Simulation summary

Within r2SCAN + a Boltzmann size-effect model, CrB-type NbB ((010) top surface, current in that plane and perpendicular to [001], single crystal with fully diffuse surfaces) (remark: not checked against measurements; its bulk resistivity comes from a calculation that missed its lab check) is found to have a thin-film resistivity at 295 K and 5 nm thickness of 33.5 μΩ cm, a thin-film resistivity at 295 K and 10 nm thickness of 23.6 μΩ cm and a thin-film resistivity at 295 K and 20 nm thickness of 18.0 μΩ cm.

the reaction CH3C(C)CH* → CH3CC* + CH* on Ni(111) was studied in harmonic transition-state theory on r2SCAN+rVV10//rev-vdW-DF2 (remark: the same calculation in rev-vdW-DF2 missed its lab check on barriers), where its log10 of the forward rate coefficient in s⁻¹ at 200 °C equals 3.4, its log10 of the forward rate coefficient in s⁻¹ at 300 °C equals 5.1, its log10 of the forward rate coefficient in s⁻¹ at 400 °C equals 6.3 and its log10 of the site-normalized backward rate constant in s⁻¹ at unit coverages, 300 °C equals 4.5.

Within HSE, the complex formed by a F-for-O substitution and an interstitial H atom in corundum (Al₂O₃) (charge +1, spin 1/2, about C1 symmetry, nucleus: H with 2 Al at 1.93 to 2.02 Å, 5 O at 1.99 to 2.06 Å and 1 F at 2.01 Å, part of the defect and with the most spin) (remark: this charge is never the stable one) is found to have a ¹H isotropic hyperfine coupling constant of 1401 MHz, an electron–nuclear dipolar coupling A_dip of ¹H (A∥ = A_iso + 2A_dip) of 8.13 MHz, a ∫(ρ↑ − ρ↓) dV over the atom's Voronoi cell of 0.663 electrons, a net s-electron spin within the atom's projector augmented-wave sphere of 0.365 electrons and a local p-channel spin population (PAW-sphere projection) of 0.001 electrons.

gaseous AsHF (name: fluorohydridoarsenic) was studied in ωB97X-D3(BJ), where its zero-point energy EZP equals 0.232 eV.

Within PBEsol + Boltzmann transport with a constant mean free path, BaNiO3-type BaTiS₃ (r2SCAN structure) (remark: the same calculation in r2SCAN missed its lab check; its Fermi surface is small, so slight doping could change this greatly; it has a gap, or nearly one, in some functional, so may be no metal; a component's sign depends on the scattering that is assumed; may not be converged) is found to have an ordinary RH at 295 K (H ∥ a, low-field limit, negative if electron-like) of -70.5 ×10⁻¹⁰ m³/C, an ordinary weak-field Hall coefficient at 295 K with the field along the c axis (negative for electron-like carriers) of 128 ×10⁻¹⁰ m³/C and a direction-averaged ordinary low-field Hall coefficient RH at 295 K (negative for electrons) of -4.19 ×10⁻¹⁰ m³/C.

Randomly placed interstitial N atoms in NiSi₂ (#225) (2.9 per 100 lattice sites, atoms at rest, averaged over directions) was studied in PBEsol + Kubo-Greenwood (remark: not checked against measurements; over 15% unsure, as the sampled cells differ), where its residual electrical resistivity equals 57.0 μΩ cm and its residual resistivity per unit defect concentration equals 20 μΩ cm per % of sites.

Within HSE, orthorhombic Pca2₁ HfO₂ (stress-free, single domain, axis 1 the long one and 3 along the polarization as counted from fluorite) (remark: not checked against measurements) is found to have a C44 of 100 GPa, a C55 of 93 GPa and a C66 of 137 GPa.

solid Ru(C5H3BrI)(C5H5) (C5H3BrI has SMILES Brc1c[cH-]cc1I) (molecular crystal, space group P212121, 4 formula units per primitive cell, hypothetical packing copied from the Fe analogue) was studied in PBE0-D4//rev-vdW-DF2 (remark: the same calculation in rev-vdW-DF2 missed its lab check on differences between like compounds), where its magnitude of the static lattice energy (vibrations neglected) equals 99.0 kJ/mol, its latent heat of sublimation at 298 K equals 94.3 kJ/mol and its D4 dispersion contribution to the static sublimation energy equals 104.0 kJ/mol.

Within r²SCAN, a free-standing 0.57 nm diameter [100] nanowire of Mo2N (I41/amd) (9 atoms per repeat, as Mo6N3, 300 K, current along the wire) (remark: not checked against measurements; partly reconstructed from the ideal cut; magnetic here, unlike the bulk, perhaps spuriously; gapped, so only thermal carriers conduct and the value is very unsure) is found to have a G_ball of 0.0354 G₀, an area-specific ballistic conductance G_bal/A of 0.0108 ×10¹⁵ S/m², a ballistic conductance per area normalized to the bulk value of 0.0118 and a CRTA conductivity divided by the bulk value at identical τ of 0.0044.

Within rev-vdW-DF2, cyclo[C(CHC)CCCHCH] adsorbed on Ru(10-15) is found to have a Bader charge on the adsorbate (net) of -1.41 e, a change in work function due to adsorption of one adsorbate per 1.35 nm² of -0.35 eV and a top harmonic vibrational frequency of the adsorbed species of 3102 cm⁻¹.

Within HSE06 on r2SCAN+rVV10 geometries, polar o-HfO₂ co-doped on the cation sublattice with La (12.5%) and W (6.25%) (stress-free, one quasi-random Hf26La4W2O64 cell, uniform polarization reversal with the polar and spacer layers swapping roles) (remark: another path to the same state is lower) is found to have a theoretical VBM–CBM gap (at the transition state) of 4.04 eV.

Within r2SCAN+rVV10, rutile TiO2 with 2 Si for Ti in 8 formula units (one quasi-random cell, stress-free, space group Cm) (remark: not checked against measurements) is found to have an effective number of nearest neighbors around Si of 5.5, a maximum atomic displacement of Si relative to its ideal position of 0.29 angstrom and a maximum atomic displacement of O relative to its ideal position of 0.20 angstrom.